Task: estimate the r2SCAN+rVV10 result for the reaction [C5H5N]* + Ru(chd)(CO)3 → [C5H5N]Ru(chd)(CO)2* + CO (Ru(chd)(CO)3 = tricarbonyl(1,3-cyclohexadiene)ruthenium) at a full inhibitor layer of pyridine (bound by pyridine → pyridine*; 2.5 per nm²) on bare Ru(0001) (1.57 nm² cell).
Answer: reacting Ru···N separation at the transition state 2.69 angstrom and reacting Ru···C separation at the transition state 2.95 angstrom